We ran DFT-LDA on monoclinic Hf5Zr3C2N6 (Pm) and found that its theoretical band gap is 0.00 eV.
We ran HSE06@PBE on a (110) slab of cubic CsKO (F-43m) (7.0 Å slab) and found that its theoretical band gap is 2.19 eV.